Calculated properties

ZrMo3N (P4/mmm); DFT (r2SCAN); calculated band gap 0.00 eV
trigonal Rh₂₄SiB₂₃ (P3̄m1); DFT (r2SCAN); centre of the filled Rh d states -3.95 eV
cubic Os₂Fe₂Hg₃BaO₁₂ (Pn3̄); r²SCAN+rVV10, by a search for non-collinear orders; net moment with spins free to turn 0.00 μB per formula unit
orthorhombic RuInSrO₅ (Fmmm); DFT (r2SCAN); volume 16.1 Å³/atom
monoclinic Si₂Bi₂Se (Cm); r²SCAN+rVV10; net moment 0.00 μB/atom
Sc4ZrO2N4 (C2/m); DFT (r2SCAN); calculated least direct gap 2.10 eV
rhombohedral BiLiSe₂ (R3̄m); r²SCAN+rVV10; density 6.51 g/cm³; energy above competing phases -21 meV/atom; cohesive energy 3.22 eV/atom
tetragonal MnCaSeO₄ (P4/mmm); r²SCAN+U; energy of formation -1.73 eV/atom
monoclinic SnV₃Sb₂(112̄) (P2₁/m); DFT (r2SCAN); surface energy 0.73 J/m2
tetragonal Fe₃S₂I₅ (I4̄); r²SCAN+U+rVV10; net moment 0.00 μB/atom
Ca2YP (Pnma); DFT (r2SCAN); largest atomic moment 0.32 μB; magnetisation 0.00 T; size of the spin polarisation at Fermi level 0.00 %; lead of parallel spins over the best other order -52 meV per magnetic atom
monoclinic MgB₁₀H₈ (C2/c); DFT (r2SCAN); shear modulus 11 GPa; Young's modulus 28 GPa